Computed values

With r2SCAN, we obtain for Cd2As3I (C2/c) an ε∞ of 10.16.